According to PET-OMat-S (machine-learned potential), GeSnSi4N8 (Pm) has a shear modulus (VRH average) of 81.63 GPa, a Hill Young's modulus EH of 210.9 GPa, an ω_max(Γ) of the simulation cell of 1032 1/cm, a ΔE_mix vs. Pm GeSi5N8 and Pm GeSn5N8 of 63.91 meV/atom, a Hill-averaged Poisson ratio of 0.292 and an empirically estimated Vickers hardness of 12.33 GPa.

At the LDA level, Cs2TiBrI5 (I4mm) shows a V/N of 36.6 Å^3/atom.

At the GFN1-xTB (tight binding) level, As substituting for Si (site 5 of 9) in GeSi9 (R3m) (1 in 36) shows a theoretical largest energy gap near the Fermi level of 0.277 eV and a theoretical occupied-unoccupied gap of 0.000 eV.

According to LDA, a neutral S-on-Se antisite (S_Se) in Cd3ZnS3Se (Ima2) (32-atom cell, from the pure elements) (remark: doubtful: it includes the strain energy of another functional's geometry) has a defect formation enthalpy ΔHf of -0.32 eV.